Simulation summary

1. (100) surface of Si<sub>0.5</sub>Ge<sub>0.5</sub> in the 2×1 reconstruction with one F at each end of every dimer, etch step (*Ge)(*Si)(*SiF)GeF + F2(g) → (*Ge)(*Si)GeF2 + *SiF2 (F2 breaking the Ge-Si dimer bond), reactive Ge (initial bond lengths to F, Si, Si, Ge of 1.75, 2.40, 2.47, 2.44 Å), scission of the 2.47 Å bond, 1.22 nm² supercell: r²SCAN+rVV10 (remark: one random arrangement of the alloy) bond length d_Ge–F in the product for the bond formed in the reaction 1.72 Å, bond length d_Si–F in the product for the bond formed in the reaction 1.59 Å